Calculated properties

According to ωB97X-D3(BJ), gaseous Pd(allyl) (name: (allyl)palladium) has a min. Pd-C distance (centre to ligand) of 2.115 angstrom and a maximum centre-to-ligand Pd–C distance of 2.251 angstrom.